Simulation summary

crystal & symmetry & functional & calculated Eg [eV] \\
\hline
PZT 50/50 & #160 & DFT-PBEsol & 2.54 \\